| formula | functional | remark | result |
|---|---|---|---|
| Ag(001) on YF3(010) (β-YF3 structure) | r²SCAN+rVV10 with HSE06 band edges | - | n-type SBH 3.48 eV |
| film of Zn on Ga2AsP(110) | r²SCAN with HSE06 band edges | this method failed a lab check: a barrier's change between two contacts on one III–V crystal; this method failed a lab check: a barrier's change between two nitrides or other such compounds on Si or Ge | n-type SBH 1.14 eV; p-type SBH 0.667 eV |
| monolayer MoSe2 on CuZn(110) | r²SCAN+rVV10 with HSE06 band edges | this method failed a lab check: a barrier's change between two contacts, against spectra | n-type SBH 0.594 eV; p-type SBH 1.21 eV |
| Yb(110) (Fm-3m) on CdZnTe2(100) (P-4m2) [zincblende (110)] | r²SCAN+rVV10 with HSE06 band edges | this method failed a lab check: a barrier's change between two metals on one substrate | n-type SBH 0.117 eV; p-type SBH 1.41 eV |
| Nb(110) (Im-3m) on HfS2(0001) (P-3m1) | r²SCAN+rVV10 with HSE06 band edges | this method failed a lab check: a barrier's change between two metals on one substrate | n-type SBH 0.233 eV; p-type SBH 1.61 eV |
| film of Ta on InAs(001) | r²SCAN with HSE06 band edges | this method failed a lab check: a barrier's change between two contacts on one III–V crystal; this method failed a lab check: a barrier's change between two nitrides or other such compounds on Si or Ge | n-type SBH -0.473 eV; p-type SBH 0.723 eV |
| Co(0001)/ML MoSi2N4 contact | r²SCAN+rVV10 with HSE06 band edges | this method failed a lab check: a barrier's change between two contacts, against spectra | n-type SBH 0.381 eV; p-type SBH 2.00 eV |
| TiN(100) (Fm-3m) on BaZrN2(001) (P4/nmm) | r²SCAN+rVV10 with HSE06 band edges | this method failed a lab check: a barrier's change between two metals on one substrate | n-type SBH -0.526 eV; p-type SBH 2.51 eV |